Simulation summary

Calculations on Zr2PbGeS6Se2 in Cm with PET-MAD-S 1.6+D3(BJ) (machine-learned potential) (remark: without LO-TO splitting) yield a highest phonon wavenumber at q = 0 (without LO–TO splitting) of 525 cm-1.
Calculations on Cu$_{2}$AuSbS$_{4}$ in I$\bar{4}$2m (+2% uniaxial strain parallel to [001]) with PBEsol (remark: without LO-TO splitting) yield a highest phonon wavenumber at q = 0 (without LO–TO splitting) of 300 cm-1.
With HSE06, we obtain for V$_{5}$Ge in Cmmm (remark: without LO-TO splitting) a highest phonon wavenumber at q = 0 (without LO–TO splitting) of 345 cm-1.
Calculations on Mo$_{2}$BGe in P6$_{3}$/mmc with PET-OMat-S (machine-learned potential) (remark: without LO-TO splitting) yield a highest phonon wavenumber at q = 0 (without LO–TO splitting) of 627 cm-1.
Calculations on SnNbTi$_{2}$ in Fm$\bar{3}$m with PET-OMat-S (machine-learned potential) (remark: without LO-TO splitting) yield a highest phonon wavenumber at q = 0 (without LO–TO splitting) of 244 cm-1.
With PBEsol+D3, we obtain for Cd2AsBr in I-42d (remark: without LO-TO splitting) a highest phonon wavenumber at q = 0 (without LO–TO splitting) of 274 cm-1.
With PET-OMat-S (machine-learned potential), we obtain for Zn$_{2}$Be$_{3}$S$_{3}$Se$_{2}$ in R3m (remark: without LO-TO splitting) a highest phonon wavenumber at q = 0 (without LO–TO splitting) of 593 cm-1.
With HSE06+D3, we obtain for SeTe$_{2}$ in P1 ((001) biaxial strain, ε = -0.5%) (remark: without LO-TO splitting) a highest phonon wavenumber at q = 0 (without LO–TO splitting) of 196 cm-1.
With PBEsol, we obtain for Mo$_{4}$Ti$_{3}$Ta in Pmmm (remark: without LO-TO splitting) a highest phonon wavenumber at q = 0 (without LO–TO splitting) of 257 cm-1.
With HSE06, we obtain for OsFrF$_{6}$ in R$\bar{3}$m ((10$\bar{1}$0) plane strained biaxially by +2%, remaining dimensions unchanged) (remark: without LO-TO splitting) a highest phonon wavenumber at q = 0 (without LO–TO splitting) of 690 cm-1.
Calculations on FeB in Cmcm with HSE12s (remark: doubtful; without LO-TO splitting) yield a highest phonon wavenumber at q = 0 (without LO–TO splitting) of 968 cm-1.
With PET-MAD-S 1.6 (machine-learned potential), we obtain for antiperovskite AuCa$_{3}$N (+2.4% uniaxial strain parallel to [001]) (remark: without LO-TO splitting) a highest phonon wavenumber at q = 0 (without LO–TO splitting) of 357 cm-1.